Crystal & Case & Theory & Remark & Result \\
\hline
Si$_{40}$C$_{44}$H$_{60}$ model of a-SiC:H at 42 at% H & reaction Si-CH3 + HF → Si-F + CH4 of one molecule with one Si-CH3 bond, at one 1.85 Å bond picked for a low transition state, with the attacked Si bonded to 4 C, and the leaving C to 3 H and 1 Si at angles of 105°, 111° and 116° to the bond & r²SCAN+rVV10 & this method missed its lab check on reaction energies; the glass is a bond-switching model & reaction energy (from the free gas and the empty glass, with the by-product removed to the gas, negative if favourable) -1.83 eV \\
the reaction MoO2Br* → MoOBr* + O* on Mo(111) & - & optB88-vdW//rev-vdW-DF2 & this method puts whole depositions too far uphill & reaction energy (each species adsorbed separately) 0.34 eV \\
amorphous GeS2 & reaction Ge-S + H2O → Ge-OH + H-S of one molecule with one Ge-S bond, mean over 3 typical bonds & rev-vdW-DF2 on r²SCAN+rVV10 geometries & the same calculation in r2SCAN+rVV10 missed its lab check on reaction energies; a learned potential made the glass & reaction energy (from the free gas and the empty glass, negative if favourable) 0.37 eV \\
hydroxylated wurtzite ZnO(0001), with 5.6 bridging OH per nm² & reaction Hf(NMe2)4 → Hf(NMe2)3* + NMe2* (with further changes of bonds; Hf(NMe2)4 = tetrakis(dimethylamido)hafnium), 1.08 nm² cell & r²SCAN+rVV10 & not checked against measurements; other bonds change too; the polar slab has an unscreened field & reaction energy (from the separated reactants to the adsorbed products, with the surface annealed) -4.18 eV \\
the reaction Al(N(CH3)2)* → Al* + N(CH3)2* on Al-terminated RuAl(100) & - & r²SCAN+rVV10//rev-vdW-DF2 & this method puts whole depositions too far uphill & reaction energy (each species adsorbed separately) 0.58 eV \\
a-TiO$_2$ (4.1 OH/nm²) & reaction O-H* + MoCp2H2 → O-MoH(C5H5)2* + H2 (MoCp2H2 = bis(cyclopentadienyl)dihydridomolybdenum), 1.46 nm² cell & HSE06-D3(BJ)//r²SCAN+rVV10 & not checked against measurements; one patch of a glass that a learned potential made & reaction energy (from the separated reactants to the adsorbed products) -0.59 eV; reaction energy (from the separated reactants to the separated products) -0.51 eV; desorption energy of the gaseous product 0.08 eV \\
Ru(OH)F₄(a) → RuF₄(a) + OH(a) on the ruthenium (0001) surface & - & optB88-vdW//rev-vdW-DF2 & this method puts whole depositions too far uphill & reaction energy (each species adsorbed separately) -0.24 eV \\
Pt(CH$_2$CHCH$_2$)(ads) → Pt(CH$_2$CHCH)(ads) + H(ads) on Si-terminated PtSi(011) (axes b < a < c) & - & optB88-vdW//rev-vdW-DF2 & this method puts whole depositions too far uphill & reaction energy (each species adsorbed separately) -0.07 eV \\
methylated a-SiO$_2$ slab modeling SiOCH, bearing 2.8 Si-CH$_3$ groups and 1.4 OH groups per nm² & reaction O-H* + RuO4 → O-RuO3(OH)*, 1.45 nm² cell & HSE06-D3(BJ)//r²SCAN+rVV10 & not checked against measurements; its electronic state is in doubt; one patch of a glass that a learned potential made; the slab may have a lower form & reaction energy (from the separated reactants to the adsorbed products) 0.66 eV \\
the reaction CH2* → CH* + H* on Mo/N-terminated β-Mo2N(001) & - & r²SCAN+rVV10//rev-vdW-DF2 & not checked against measurements & reaction energy (each species adsorbed separately) -0.54 eV \\
amorphous Ta2O5 with 4.7 OH per nm² & reaction HfCp(OMe)3 → HfC8H14O3(H)* (in which the surface's O-H bond parts, with what it took from the surface in brackets; HfCp(OMe)3 = (cyclopentadienyl)trimethoxohafnium), 1.27 nm² cell & rev-vdW-DF2//r²SCAN+rVV10 & not checked against measurements; one patch of a glass that a learned potential made; the slab has a lower form & reaction energy (from the separated reactants to the adsorbed products) -2.00 eV \\
hydroxylated monoclinic ZrO$_2$ ($\bar{1}$11) surface with a bridging OH density of 4.5 nm⁻² & reaction O-H* + MoCp2H2 → O-MoH(C5H5)2* + H2 (MoCp2H2 = bis(cyclopentadienyl)dihydridomolybdenum), 1.33 nm² cell & ωB97M-V//r²SCAN+rVV10 & not checked against measurements & reaction energy (from the separated reactants to the adsorbed products) -0.75 eV; reaction energy (from the separated reactants to the separated products) -0.56 eV; desorption energy of the gaseous product 0.19 eV \\
decomposition of surface-bound CH$_4$ to surface-bound CH$_3$ and hydrogen adatom on Ni(111) & - & rev-vdW-DF2 & not checked against measurements & reaction energy (each species adsorbed separately) -0.14 eV \\
the reaction CH2CHCHCHCHCHCC* → CHCHCHCC* + CH2CHCH* on Cu(111) & - & r²SCAN+rVV10//rev-vdW-DF2 & not checked against measurements & reaction energy (each species adsorbed separately) 1.12 eV \\
β-Si3N4(0001) with 6.0 NH2 and 6.0 NH per nm² & etch step (*N)HfF3 + HF(g) → *NH + HfF4(g) (HF breaking the last Hf-N back bond; once the site has reacted with 2 HF; Hf in place of the reacting Si atom; the site also has a dative bond to *NH2), 1.50 nm² cell & RPBE//r²SCAN+rVV10 & not checked against measurements & reaction energy (from the separated reactants to the separated products) -0.53 eV \\
breakdown of CCHCH$_2$CC already adsorbed on iridium (111) into CCH$_2$CHC* and adsorbed C & - & r²SCAN+rVV10//rev-vdW-DF2 & not checked against measurements & reaction energy (each species adsorbed separately) -0.37 eV \\